With mBEEF, we obtain for WCo5 (space group P-62m) (on the lattice of CuCo5) an electronic density of states near the Fermi level (within about 0.2 eV) of 0.970 states/eV per atom, a near-EF spin polarization of -30.67 % and a largest atomic spin magnetic moment of 1.378 μ_B.
With WC, we obtain for NbAu4 (space group I4/m) (-2.4% strain along the [001] axis, no transverse cell relaxation) an electronic density of states near the Fermi level (within about 0.2 eV) of 0.950 states/eV per atom.
With r2SCAN, we obtain for NaIrF6 (space group R-3) an electronic density of states near the Fermi level (within about 0.2 eV) of 0.681 states/eV per atom, a near-EF spin polarization of -100 % and a largest atomic spin magnetic moment of 1.050 μ_B.
Calculations on AuMgBi (space group C2/m) (lattice fixed to that of AgMgBi) with r2SCAN yield an electronic density of states near the Fermi level (within about 0.2 eV) of 0.330 states/eV per atom.
Calculations on Hf2WPd (space group P4/mmm) (+4.5% strain along the [110] axis, no transverse cell relaxation) with LDA yield an electronic density of states near the Fermi level (within about 0.2 eV) of 0.750 states/eV per atom and a ⟨vF⟩ of 3.950 10⁵ m/s.
Calculations on SrPdIrGe2 (space group I-4m2) with WC yield an electronic density of states near the Fermi level (within about 0.2 eV) of 0.585 states/eV per atom.
With HSE06, we obtain for MgTaN2 (space group I4_1/amd) an electronic density of states near the Fermi level (within about 0.2 eV) of 0.165 states/eV per atom.
Calculations on Ir2PdAl3 (space group P4/mmm) (lattice fixed to that of Ir2PdGa3) with PBEsol yield an electronic density of states near the Fermi level (within about 0.2 eV) of 0.191 states/eV per atom, an orientationally averaged unscreened plasma frequency of 5.449 eV, an ωp (basal plane) of 4.944 eV, a Drude plasma frequency for light polarized along c of 6.341 eV, an orientation-averaged ρλ product of 15.95 10⁻¹⁶ Ω m² and a resistivity–mean free path product in the basal plane of 18.63 10⁻¹⁶ Ω m².
With r2SCAN+SOC, we obtain for HfTaN (space group Cmmm) (lattice fixed to that of HfZrN) an electronic density of states near the Fermi level (within about 0.2 eV) of 0.526 states/eV per atom.
Calculations on Pt7Au (space group Fm-3m) with r2SCAN (remark: doubtful) yield an electronic density of states near the Fermi level (within about 0.2 eV) of 1.480 states/eV per atom.
Calculations on CaTiGa (space group P4/nmm) with r2SCAN yield an electronic density of states near the Fermi level (within about 0.2 eV) of 0.577 states/eV per atom, an orientationally averaged unscreened plasma frequency of 2.580 eV, an ωp (basal plane) of 2.937 eV, a Drude plasma frequency for light polarized along c of 1.650 eV, an orientation-averaged ρλ product of 25.00 10⁻¹⁶ Ω m² and a resistivity–mean free path product in the basal plane of 19.12 10⁻¹⁶ Ω m².
With optB88-vdW, we obtain for HfCu3 (space group Pm-3m) (lattice fixed to that of VCu3) an electronic density of states near the Fermi level (within about 0.2 eV) of 1.058 states/eV per atom and a ⟨vF⟩ of 3.107 10⁵ m/s.